First-principles data

[HSE06] orthorhombic ordered Si0.75Ge0.25C (Amm2), at p = 12 GPa: unit-cell parameter a = 3.064 angstrom, lattice parameter b = 7.351 angstrom, lattice parameter c = 7.493 angstrom, mass density = 4.032 g/cc, mean NN distance = 1.843 angstrom, shortest center-to-vertex distance in the C coordination polyhedron = 1.832 angstrom
[HSE06+D3] As2S2Se (R3m), -0.5% biaxial strain in the (0001) plane: unit-cell parameter a = 3.618 angstrom, lattice parameter c = 27.66 angstrom, mass density = 4.655 g/cc, mean NN distance = 2.545 angstrom, shortest center-to-vertex distance in the Se coordination polyhedron = 2.563 angstrom, maximum first-shell Se–neighbour separation r_max = 2.563 angstrom
[r2SCAN] monoclinic BaTiS4 (C2/c), (100) biaxial strain, ε = -2%: unit-cell parameter a = 7.143 angstrom, lattice parameter b = 16.48 angstrom, lattice parameter c = 5.585 angstrom, mass density = 3.183 g/cc, mean NN distance = 2.325 angstrom, shortest center-to-vertex distance in the S coordination polyhedron = 2.061 angstrom
[r2SCAN] rhombohedral In5N4P (R3m), ε_[11-20] = +2%, uniaxial: unit-cell parameter a = 3.632 angstrom, lattice parameter c = 45.32 angstrom, mass density = 6.273 g/cc, mean NN distance = 2.199 angstrom, shortest center-to-vertex distance in the N coordination polyhedron = 2.149 angstrom, maximum first-shell N–neighbour separation r_max = 2.222 angstrom
[HSE06] monoclinic Ba2LaTaO6 (P21/c), (010) biaxial strain, ε = +1.2%: unit-cell parameter a = 6.209 angstrom, lattice parameter b = 6.025 angstrom, lattice parameter c = 10.65 angstrom, mass density = 7.039 g/cc, mean NN distance = 2.187 angstrom, shortest center-to-vertex distance in the La coordination polyhedron = 2.379 angstrom
[r2SCAN] monoclinic Co4Al2Si3Ge (Cm), at p = 10 GPa: unit-cell parameter a = 11.30 angstrom, lattice parameter b = 3.849 angstrom, lattice parameter c = 6.671 angstrom, mass density = 6.325 g/cc, mean NN distance = 2.259 angstrom, shortest center-to-vertex distance in the Ge coordination polyhedron = 2.254 angstrom
[r2SCAN] hexagonal CaNiSi2 (P63/mmc), ε_[0001] = -1%, uniaxial: unit-cell parameter a = 3.861 angstrom, lattice parameter c = 10.58 angstrom, mass density = 3.765 g/cc, mean NN distance = 2.490 angstrom, shortest center-to-vertex distance in the Si coordination polyhedron = 2.322 angstrom, maximum first-shell Si–neighbour separation r_max = 2.581 angstrom
[r2SCAN] orthorhombic NbRu4Al3 (Cmmm), (100) biaxial strain, ε = -1.6%: unit-cell parameter a = 6.101 angstrom, lattice parameter b = 11.87 angstrom, lattice parameter c = 3.011 angstrom, mass density = 8.808 g/cc, mean NN distance = 2.596 angstrom, shortest center-to-vertex distance in the Nb coordination polyhedron = 2.641 angstrom
[r2SCAN] rhombohedral MgMn2SnO6 (R3): unit-cell parameter a = 5.154 angstrom, lattice parameter c = 13.99 angstrom, mass density = 5.400 g/cc, mean NN distance = 1.984 angstrom
[rev-vdW-DF2] trigonal CoNiCl6 (P-31m), ε_[0001] = +1%, uniaxial: unit-cell parameter a = 5.877 angstrom, lattice parameter c = 5.695 angstrom, mass density = 3.220 g/cc, mean NN distance = 2.247 angstrom, shortest center-to-vertex distance in the Co coordination polyhedron = 2.240 angstrom, maximum first-shell Co–neighbour separation r_max = 2.240 angstrom
[r2SCAN] rhombohedral Mg2Cd3Se3Te2 (R3m): unit-cell parameter a = 4.418 angstrom, lattice parameter c = 53.94 angstrom, mass density = 4.797 g/cc, mean NN distance = 2.657 angstrom, shortest center-to-vertex distance in the Mg coordination polyhedron = 2.565 angstrom, maximum first-shell Mg–neighbour separation r_max = 2.746 angstrom
[r2SCAN] trigonal La6Co2Pd (P-31m), P-31m ordering, 67% unlike pairs: unit-cell parameter a = 7.130 angstrom, lattice parameter c = 6.771 angstrom, mass density = 5.891 g/cc, mean NN distance = 2.777 angstrom
[r2SCAN+D3(BJ)] monoclinic BiTaS4 (C2/m): unit-cell parameter a = 13.11 angstrom, lattice parameter b = 3.656 angstrom, lattice parameter c = 6.712 angstrom, mass density = 6.115 g/cc, mean NN distance = 2.500 angstrom, β angle of the conventional unit cell = 119.0 degrees
[r2SCAN+rVV10] monoclinic PtSi2O4 (P21/c), ε_[100] = -1%, uniaxial: unit-cell parameter a = 4.625 angstrom, lattice parameter b = 5.691 angstrom, lattice parameter c = 6.214 angstrom, mass density = 7.154 g/cc, mean NN distance = 1.792 angstrom, shortest center-to-vertex distance in the O coordination polyhedron = 1.754 angstrom
[r2SCAN] orthorhombic AgSnTlS3 (Cmcm): unit-cell parameter a = 3.862 angstrom, lattice parameter b = 14.13 angstrom, lattice parameter c = 10.57 angstrom, mass density = 6.073 g/cc, mean NN distance = 2.528 angstrom, shortest center-to-vertex distance in the Sn coordination polyhedron = 2.609 angstrom
[r2SCAN+D3(BJ)] TaSn2Pt2Se10 (P-3m1), +0.8% uniaxial strain along [1-100]: unit-cell parameter a = 3.739 angstrom, lattice parameter c = 29.27 angstrom, mass density = 7.526 g/cc, mean NN distance = 2.605 angstrom, shortest center-to-vertex distance in the Sn coordination polyhedron = 2.683 angstrom, maximum first-shell Sn–neighbour separation r_max = 2.693 angstrom
[r2SCAN] orthorhombic SrYAgSe3 (Cmcm): unit-cell parameter a = 4.183 angstrom, lattice parameter b = 13.82 angstrom, lattice parameter c = 10.71 angstrom, mass density = 5.594 g/cc, mean NN distance = 2.743 angstrom, shortest center-to-vertex distance in the Y coordination polyhedron = 2.912 angstrom
[r2SCAN+rVV10] monoclinic Mn2CoS2O4 (Cm), ε_[010] = +1.6%, uniaxial: unit-cell parameter a = 15.31 angstrom, lattice parameter b = 2.933 angstrom, lattice parameter c = 5.209 angstrom, mass density = 4.216 g/cc, mean NN distance = 1.976 angstrom, shortest center-to-vertex distance in the Co coordination polyhedron = 1.886 angstrom
[r2SCAN] C11b Cr2Al, at p = 2 GPa: unit-cell parameter a = 2.921 angstrom, lattice parameter c = 8.601 angstrom, mass density = 5.928 g/cc, mean NN distance = 2.436 angstrom, shortest center-to-vertex distance in the Cr coordination polyhedron = 2.351 angstrom, maximum first-shell Cr–neighbour separation r_max = 2.351 angstrom; vs experimental value: Cr2Al (C11b, I4/mmm) at ambient pressure: a = 3.005, c = 8.648 Å; Cr2Al (I4/mmm) at ambient pressure: density = 5.633 g/cm³ (X-ray)
[r2SCAN] triclinic NbV3O10 (P1), at p = 6 GPa: unit-cell parameter a = 5.283 angstrom, lattice parameter b = 5.266 angstrom, lattice parameter c = 6.215 angstrom, mass density = 4.070 g/cc, mean NN distance = 1.720 angstrom, shortest center-to-vertex distance in the V coordination polyhedron = 1.602 angstrom
[PBEsol] MnPtNiIn (F-43m), at 4 GPa: unit-cell parameter a = 6.129 angstrom, mass density = 12.22 g/cc, mean NN distance = 2.654 angstrom, average nearest-neighbor distance at the 8-coordinate In site = 2.654 angstrom
[PBEsol] Fe3CoPtNi (P4mm): unit-cell parameter a = 2.650 angstrom, lattice parameter c = 10.15 angstrom, mass density = 11.19 g/cc, mean NN distance = 2.482 angstrom
[r2SCAN+D3(BJ)] monoclinic Al3B3N5P (Cm): unit-cell parameter a = 14.13 angstrom, lattice parameter b = 2.884 angstrom, lattice parameter c = 8.289 angstrom, mass density = 2.442 g/cc, mean NN distance = 1.601 angstrom, β angle of the conventional unit cell = 120.4 degrees
[HSE06] orthorhombic Ge3SeTe2 (Pmmn), (100) biaxial strain, ε = +2%: unit-cell parameter a = 4.122 angstrom, lattice parameter b = 12.67 angstrom, lattice parameter c = 6.133 angstrom, mass density = 5.725 g/cc, mean NN distance = 2.695 angstrom, shortest center-to-vertex distance in the Ge coordination polyhedron = 2.491 angstrom